cubic Y₂O₃, N-H pair (N_{O}–Hᵢ), charge +1, spin 1/2, about C1 symmetry, nucleus: Y with 5 O at 2.19 to 2.34 Å, 1 N at 2.40 Å and 1 H at 2.66 Å, 2.4 Å from the atom with the most spin; DD-PBE0 on HSE06 geometries (remark: this charge is never the stable one); spin density integrated over the atom's Voronoi cell: -0.001 electrons